tetragonal SnGeSi2 [I-42d, no. 122] (temperature: 300) was studied in HSE06, where its c-axis lattice thermal conductivity at 300 K from the Boltzmann transport equation with HSE06 equals 52.84 W/mK and its ΔκL/κL from natural to isotopically pure composition (HSE06, 300 K) equals 28.1 %.
rhombohedral Ni2Zr3S6 [R3, no. 146] was studied in HSE06, where its calculated Eg equals 0.67 eV.
Within r2SCAN, cubic RbTcN2 [Fd-3m, no. 227] is found to have an E_f of -0.29 eV per atom.
Within r2SCAN+D4, Ga2Ge2SeS [P3m1] is found to have a cell volume per atom of 23.1 Å^3/atom.
orthorhombic RaPbSi [Pmn21, no. 31] was studied in r2SCAN, where its E_f equals -0.43 eV per atom.
orthorhombic CaTi2O4 [Cmcm, no. 63] was studied in r2SCAN, with independent particles, where its 193 nm k value of the film equals 0.90 and its film n at 193 nm equals 2.32.
trigonal CdHfN2 [P3m1, no. 156] was studied in r2SCAN, where its shear modulus equals 63 GPa and its E-modulus equals 170 GPa.
Within PBEsol, with HSE06's band energies, tetragonal BeCdSn2P4 [I-4, no. 82] is found to have a weighted electron mobility μ(m*_DOS/me)^(3/2) of 240 cm2/V·s and an electron mobility along the c axis of a tetragonal, trigonal or hexagonal crystal of 460 cm2/V·s.